First-principles data

Sr$_{2}$NbN$_{3}$ (No. 15), iridium at the niobium position (IrNb), sublattice concentration 1/4 by DFT-r2SCAN → substitution energy 5.67 eV
LaCu$_{7}$O$_{12}$ (No. 204), neutral copper vacancy defect (VCu) (6-fold site), 40-atom supercell by HISS → density of states within about 0.4 eV of the Fermi level 0.128 states/eV per atom
MoAl4 (Cm), Ni substituting for Al (site 2 of 7), 1 in 24 by DFT-HSE06 → density of states within about 0.4 eV of the Fermi level 0.336 states/eV per atom
Tl2VF6 (Fm-3m) by DFT-PBEsol → magnetic moment 0.11 μB per atom
Ti$_{2}$Mo (No. 139), (001)-oriented surface, thickness t = 4.7 Å by DFT-HSE06 (remark: doubtful: it includes the strain energy of another functional's geometry) → surface energy 1.48 J/m²
α′-AlH$_{3}$, zinc at the aluminum position (ZnAl) (site 1 of 2), sublattice concentration 1/18 by WC (remark: doubtful: the moment doesn't fit the electron count, so bands are partly filled on this k-mesh) → net spin moment of the cell 0.823 μB, largest spin moment on one atom 0.104 μB
Sr$_{2}$ZnWO$_{6}$ (No. 87) by DFT-HSE06 → theoretical band gap 4.71 eV
Fe6AlGaSi4 (No. 191) by HISS (remark: doubtful: it includes the strain energy of another functional's geometry) → energy of mixing from Fe3GaSi2 and Fe3AlSi2 in the P6/mmm structure -0.840 meV/atom
Mn$_{2}$Fe$_{5}$Co (No. 187) by MEAM (force field) → volume 11.8 Å³ per atom
ScZnIn$_{2}$ (No. 123), neutral boron interstitial (B$_{\mathrm{i}}$), 32-atom supercell by DFT-PBEsol → density of states within about 0.4 eV of the Fermi level 0.375 states/eV per atom
MnNi$_{2}$ (No. 141), (001)-oriented surface, thickness t = 5.4 Å by DFT-PBEsol → theoretical band gap 0.00 eV
ZrVS$_{2}$Se$_{2}$ (No. 10) by DFT (LDA) → density of states within about 0.2 eV of the Fermi level 0.648 states/eV per atom, spin polarisation near the Fermi level 70.34 %, largest spin moment on one atom 0.883 μB